DFT results

| Formula | Space group | Case | Theory | Remark | Result |
|---|---|---|---|---|---|
| RbAlSe2O8 | P-3m1 | at 4 GPa | DFT (r2SCAN) | - | ΔV/V0 -10.33 % |
| Cr8Co | I4/mmm | -2.4% uniaxial strain along [100] | DFT (r2SCAN) | - | N(E) within ~0.2 eV of EF 0.795 states/eV per atom; DOS spin polarization near EF 19.14 %; largest atomic spin magnetic moment 1.699 Bohr magnetons |
| Ba5AgZn4 | P4/mmm | - | hybrid DFT (HSE06) | - | elastic stiffness coefficient c33 31.90 GPa; elastic stiffness coefficient c44 14.99 GPa; ν_VRH 0.237; vL (polycrystal) 2.746 km/s; transverse sound velocity vt of the polycrystalline aggregate 1.612 km/s; Debye temperature (elastic) 162.2 K |
| CdMnSSe | Pmm2 | - | SevenNet-l3i5 (machine-learned potential) | - | lowest zone-center optical phonon frequency (negative if imaginary) 33.55 cm-1 |
| IrSi4O10 | P4/ncc | - | LDA+U | doubtful | electron effective mass 4.36 mₑ |
| CdHg3BeTe5 | R3m | - | hybrid DFT (HSE06) | doubtful: it includes the strain energy of another functional's geometry | formation enthalpy -0.32 eV atom⁻¹ |
| Ga3Al5N7Sb | P3m1 | - | DFT (r2SCAN) | - | formation enthalpy -1.12 eV atom⁻¹ |
| Fe4InGaN2 | P-6m2 | - | BEEF-vdW | - | N(E) within ~0.2 eV of EF 0.500 states/eV per atom; DOS spin polarization near EF -17.81 %; largest atomic spin magnetic moment 1.048 Bohr magnetons |